First-principles data

Task: estimate the r2SCAN result for calcium ferrite-type NaTi2O4(201) surface.
Answer: surface energy 1.08 J/m²

Q: What does r2SCAN give for CrFe4(117) surface [Fmmm]?
A: The surface energy is 2.68 J/m².

Task: estimate the r2SCAN+rVV10 result for Nd2Ti2O5Se2(001) surface [I4/mmm].
Answer: surface energy 0.32 J/m²

Q: What does r2SCAN+rVV10 give for Ag2CuPTe4(213) surface [I-4]?
A: The surface energy is 0.43 J/m².

Q: What does r2SCAN give for the (100) surface of Fe4Pt [I4/m]?
A: The surface energy is 2.23 J/m².

Task: estimate the r2SCAN result for Sr2RuNbO6(110) surface [P21/c].
Answer: surface energy 1.32 J/m²

Task: estimate the r2SCAN result for the (110) surface of GaSiO3 [I41/a].
Answer: surface energy 0.86 J/m²

Task: estimate the r2SCAN+rVV10 result for SrAl5(10-12) surface [P6/mmm].
Answer: surface energy 1.04 J/m²